DFT results

W3Ru5 [P-6m2] was studied in PBEsol, where its N(E) within ~0.2 eV of EF equals 0.881 states/eV per atom, its polycrystalline shear modulus in the Voigt-Reuss-Hill approximation equals 142.5 GPa, its aggregate Young's modulus Y (VRH) equals 373.6 GPa, its second-order elastic constant C11 equals 515.3 GPa, its second-order elastic constant C12 equals 267.7 GPa and its second-order elastic constant C13 equals 195.4 GPa. Within HSE06, Ti2VSe4Te2 [C2/m] is found to have a N(E) within ~0.2 eV of EF of 0.202 states/eV per atom, a spin polarisation of the electronic states near the Fermi level of 32.82 % and a largest on-site spin moment of 1.724 μ_B. fcc Al was studied in HSE06, where its N(E) within ~0.2 eV of EF equals 0.356 states/eV per atom and its average band velocity magnitude at EF equals 15.99 10⁵ m/s. Within TM, TiZrHf2N4 [P-6m2] is found to have a N(E) within ~0.2 eV of EF of 0.278 states/eV per atom. Within PBEsol, Pb4SbBiO [I4mm] is found to have a N(E) within ~0.2 eV of EF of 0.225 states/eV per atom. Within PBEsol, SnAuBa [P63/mmc] (-0.75% equibiaxial strain in (11-20)) is found to have a N(E) within ~0.2 eV of EF of 1.100 states/eV per atom, an energy relative to the unstrained structure of 0.685 meV atom⁻¹ and an average of the two in-plane principal stresses (tension taken as positive) of -0.461 GPa. Ta2V3Cr [R-3m] (on the lattice of Zr2V3Cr) was studied in PBEsol, where its N(E) within ~0.2 eV of EF equals 0.759 states/eV per atom. Within PBEsol, In3AuTi4 [P4/mmm] (at the lattice parameters of Zr4AuIn3) is found to have a N(E) within ~0.2 eV of EF of 1.044 states/eV per atom. Within r2SCAN, AgRuSc2C [P4/mmm] is found to have a N(E) within ~0.2 eV of EF of 0.582 states/eV per atom, an isotropically averaged Drude plasma energy of 3.816 eV, an in-plane Drude plasma frequency of 3.342 eV, a Drude plasma frequency for light polarized along c of 4.621 eV, a product of resistivity and electron mean free path, averaged over directions of 14.58 10⁻¹⁶ Ω m² and a basal-plane ρλ of 19.02 10⁻¹⁶ Ω m². Within HSE06, InLi2 [I4/mmm] (at the lattice parameters of Mg2In) is found to have a N(E) within ~0.2 eV of EF of 0.263 states/eV per atom. Within LAK, InCuTiMg [P4mm] is found to have a N(E) within ~0.2 eV of EF of 0.700 states/eV per atom and an average band velocity magnitude at EF of 3.045 10⁵ m/s. Within optPBE-vdW, RuPt2Cd [P4/mmm] is found to have a N(E) within ~0.2 eV of EF of 1.021 states/eV per atom and an average band velocity magnitude at EF of 3.102 10⁵ m/s. Within LDA, CuAu2Ta [P4mm] is found to have a N(E) within ~0.2 eV of EF of 0.591 states/eV per atom. Within LDA, Pt2NbSSe5 [P3m1] is found to have a N(E) within ~0.2 eV of EF of 0.302 states/eV per atom. Within r2SCAN+SOC, AlCuBaSi2 [I-4m2] is found to have a N(E) within ~0.2 eV of EF of 0.204 states/eV per atom. YP2 [P6/mmm] was studied in r2SCAN-L, where its N(E) within ~0.2 eV of EF equals 0.361 states/eV per atom and its average band velocity magnitude at EF equals 9.581 10⁵ m/s.